[r2SCAN+rVV10] tetragonal Bi2SnSr [P4/mmm]: crystallographic density D_x = 8.48 g/cm3, energy relative to competing phases = 80 meV/atom, E_coh = 3.09 eV per atom, DOS at the Fermi level = 0.55 per eV per atom